Computed values

La2PtGe (P21/m); DFT-r2SCAN; crystallographic density D_x 8.46 g cm⁻³; energy above the lowest-energy combination of other phases 36 meV per atom; energy of cohesion 5.45 eV per atom; DOS at E_F 0.31 per eV per atom
Cu1 Mn7 O40 Si16 (#1); r2SCAN+U; crystallographic density D_x 4.10 g cm⁻³; energy above the lowest-energy combination of other phases 87 meV per atom
Co1 Ni1 Ta1 Te2 (#62); r2SCAN+rVV10; crystallographic density D_x 9.34 g cm⁻³; energy above the lowest-energy combination of other phases 39 meV per atom; energy of cohesion 4.96 eV per atom; DOS at E_F 0.42 per eV per atom
Au2 C2 Ta2 V1 (#166); DFT-r2SCAN; crystallographic density D_x 14.59 g cm⁻³; energy above the lowest-energy combination of other phases 65 meV per atom; energy of cohesion 6.49 eV per atom; DOS at E_F 0.51 per eV per atom